With r2SCAN+rVV10, we obtain for orthorhombic SnTl₂Li₂Te₄ (Fmm2, No. 42) a magnetic moment of 0.00 Bohr magnetons per atom.